DFT results

V4FeW3 (Im-3m), +3.6% shear strain between [110] and [001] by r2SCAN+rVV10 -> DOS within ~0.2 eV of EF 0.473 states/eV per atom